Computed values

DFT (PBEsol) predicts that K2TeCl4I2 (I4/mmm) (at 4.5 GPa) has a V/N of 27.6 Å^3/atom.